Computed values

formula & case & functional & remark & interatomic distance between bonded Ti and H atoms [angstrom] & length of the shortest titanium–silicon bond [angstrom] & longest Ti–Si bond length [angstrom] & bond length between surface Ti and adsorbate Ge [angstrom] \\
\hline
bare, unpassivated (001) surface of the C54 polymorph of TiSi$_{2}$ & surface Ti atom (bonded to H and 8 Si, and to Ge of the adsorbate; level with the adsorbate-free surface's top heavy atom) beside reacted GeH4 (split into GeH3 (on Si and Ti) and H (on Si and Ti)), coverage 0.64 per nm² & r2SCAN+rVV10 & the thin slab distorts; the surface is metastable, as it has a lower form; other products may be lower & 1.98 & 2.54 & 2.84 & 2.78 \\